At the optB88-vdW level, Na₄CdAs₂ (R3̄m) (under biaxial strain of -1.2% in the (0001) plane) shows a calculated band gap of 0.45 eV.